crystal, space group, case, functional, remark, result
clean amorphous Al2O3 surface, -, "surface Al atom (bonded to 4 O; 2.4 Å below the adsorbate-free surface's top heavy atom) beside reacted InMe3 (split into C2H6In (on O) and CH3 (on Al)), coverage 0.90 per nm²", PBEsol ΔSCF on r2SCAN+rVV10 geometries, "its lab check passed, but had no case like this; one small patch, and a learned potential made the glass; other products may be lower", ΔBE(Al 2p3/2) vs. the substrate peak 0.30 eV
HfO2 (amorphous) contacted on both sides by Ti3AlC(001), -, added O atom (bonded to 6 Ti at 2.06 to 2.15 Å; 2.0 Å into the electrode from the electrode's outer plane) at O on C's site (2.0 Å into the electrode from the electrode's outer plane) in a stack, r2SCAN ΔSCF, atoms' shifts narrowly missed their lab check; one small model of the interface; the stack's own moments are left out, "O 1s core-electron binding energy (CEBE) from the Fermi level, with one-line calibration to experiment 532.24 eV"
α-cristobalite SiO2(101) surface with 4.9 single silanol groups per nm², -, "band of the O-H stretch of weakly hydrogen-bonded OH bonded to Si (the 2nd highest in wavenumber of 3 such; one mode per cell) at the reacting site after the step Hf-O-H* + ZrCl4 → Hf-O-ZrCl3* + HCl (earlier: HfCl4 binds at O-H and loses Cl as HCl, then H2O replaces the grafted group's Cl with OH, releasing HCl (three times)), 1.6 nm² cell", PBEsol, "not checked against measurements; the product may have lower forms; rough, from few k-points", "absolute IR intensity A per cell (E ∥ surface, both directions summed) 500 km/mol"
reaction NH* + O* → OH* + N* on Si-terminated CoSi2(111) precovered with 9.9 N per nm², -, 1.12 nm² cell, RPBE//rev-vdW-DF2, "the surface itself rearranges; the layer rearranges into a higher form than its reference, and a lower one may exist; an adsorbed state may be short-lived; the program warned about an electronic state; may include a further rebuilding of the surface; a lower minimum lies just before the saddle", activation energy relative to the separately adsorbed reactants 0.46 eV
reaction CH3C(C)C(C)CH3* → 2 CH3CC* on Ru/Si-terminated CsCl-type RuSi(110) precovered with 14.4 Si per nm², -, 0.97 nm² cell, harmonic transition-state theory on optB88-vdW//rev-vdW-DF2, "the same calculation in rev-vdW-DF2 missed its lab check on clean surfaces' barriers; the surface itself rearranges; the barrier may be too low, as DFT didn't follow the whole path", "log10 of the reverse rate coefficient in s⁻¹ per surface site at 300 °C, for unit coverages of the reacting species -0.8"
a-Ga-Zn-O (cation ratio Ga:Zn = 1:1), -, "O atom (bonded to 2 Ga and 2 Zn; to 1 Ga and 2 Zn without the defect; 3.30 Å from the defect) at interstitial H (charge -1; as a hydroxyl; nearest metals Zn at 2.2 Å, Zn at 2.3 Å, Ga at 2.4 Å, Ga at 2.5 Å and Zn at 2.6 Å)", HSE06 on r2SCAN geometries, such values missed their lab check; a learned potential made the glass; metals trap two of the electrons; includes a lasting rearrangement of the glass, NQCC C_Q for ¹⁷O -1.96 MHz
reaction SiH3Cl* → SiH2Cl* + H* on Si-terminated PtSi(011) (axes b < a < c) precovered with 3.8 CH3 per nm², -, 1.58 nm² cell, RPBE//rev-vdW-DF2, not checked against measurements, reaction energy at infinite separation of the adsorbed species -1.22 eV
a-InGaZnO (In:Ga:Zn = 2:1:1), -, "Ga atom (with a share of the trapped electrons; neighbours O at 1.88, 2.01, 2.02 and 2.04 Å; nearest metal Ga at 2.64 Å; 1.94 Å from the defect) at an O vacancy with one H 2.1 Å away (charge -1; as H on metal; the missing O was bonded to 2 Ga and 1 Zn; the metals nearest to the vacant site are Ga at 1.6 Å, Zn at 1.9 Å, Ga at 1.9 Å, Ga at 2.7 Å and Zn at 3.4 Å)", r2SCAN ΔSCF, "not checked against measurements; a learned potential made the glass; it may ionize in a larger cell; metals trap two of the electrons, and in HSE06 such forms are almost never as stable as charge +1; without the cell's charged background, about 0.2 eV higher per unit of positive charge", ΔE_B(Ga 2p) with respect to the pristine-film Ga average -0.25 eV
"adsorbed AlH2I → adsorbed AlH2 + adsorbed I on η2-CuAl(001) with Al/Cu termination, lattice axes labelled so that b < c < a", -, -, harmonic transition-state theory on rev-vdW-DF2, this method missed its lab check on barriers, "log10 of the forward rate coefficient in s⁻¹ at 200 °C 11.4; log10 of the forward rate coefficient in s⁻¹ at 300 °C 11.6; log10 of the forward rate coefficient in s⁻¹ at 400 °C 11.7; log10 of the reverse rate coefficient in s⁻¹ per surface site at 300 °C, for unit coverages of the reacting species 10.1; log₁₀ of the surface reaction probability per collision from the gas phase at 300 °C 0.0"
IrH(PF3)4* → Ir(PF3)4* + H* on Al/Ir-terminated IrAl(110), -, -, RPBE//rev-vdW-DF2, "the barrier may be far too high, as the top wasn't joined to the reactant; no saddle, as the path falls straight to the products; further bonds break past the saddle; the reactant is unbound in this method, so this means little", energy of the highest point on the proposed path relative to the adsorbed reactant 1.12 eV
a-Ga-Zn-O (cation ratio Ga:Zn = 5:1), -, "O atom (neighbours Ga at 1.83 Å (which has 4 O), Ga at 1.83 Å (4 O), Ga at 1.98 Å (5 O)), defect-free, quenched sample 7", r2SCAN ΔSCF, not checked against measurements; a learned potential made the glass, ΔE_B(O 1s) with respect to the pristine-film O average 0.34 eV
gaseous SbBr3, -, name: antimony tribromide, binary-encounter-Bethe (BEB) theory on G0W0 levels//ωB97X-D3(BJ), not checked against measurements, "σ_ion (total, electron impact, 12 eV) 1.08 Å²; σ_ion (total, electron impact, 15 eV) 4.29 Å²; σ_ion (total, electron impact, 20 eV) 8.87 Å²; σ_ion (total, electron impact, 30 eV) 14.2 Å²; σ_ion (total, electron impact, 50 eV) 17.4 Å²; σ_ion (total, electron impact, 70 eV) 17.3 Å²"
gas-phase dissociative electron attachment e⁻ + SnCl2(OEt) → SnCl2⁻ + OEt, -, -, CCSD(T)//ωB97X-D3(BJ), not checked against measurements; a structure keeps a stray imaginary mode, thermochemical threshold at 0 K -0.20 eV
InAl3As4, P-43m, "Y on In's site, an ordered alloy", DD-RSH-CAM, -, Y–As nearest-neighbour bond length for charge 0 2.70 Å; off-centre displacement of the Y atom at charge 0 0.02 Å
h-boron nitride, P63/mmc, "antisite nitrogen on the boron sublattice (NB), net spin 1 μB at charge +1 and 0 μB at charge 0", r2SCAN + one-dimensional multiphonon theory with HSE06 coupling, "from an extrapolated curve; such values missed their lab check badly, and real capture can be far faster", "σ_p (direct multiphonon, 300 K, q = 0) 8.7e-18 cm²"
4H-SiC, P63mc, "S on C's site next to a vacancy of Si, 4H polytype, charge -1, spin 1/2, on the hexagonal site of C and the quasi-cubic site of Si, about C1 symmetry, nucleus: Si with 4 C at 1.84 to 1.89 Å, 1.84 Å from the atom with the most spin", PBEsol on HSE06 geometries, the isotropic part lacks core polarization, ²⁹Si Fermi contact term 23.2 MHz; silicon-29 dipolar hyperfine coupling constant (A∥ − A_iso)/2 0.47 MHz